DFT results

Crystal	System	Functional	Remark	Formation energy (charge -1) [eV]
a-In2O3:F_i	site average, E_F at the conduction-band edge, referenced to ½F2	HSE	a learned potential made the glass; not checked against measurements	-2.74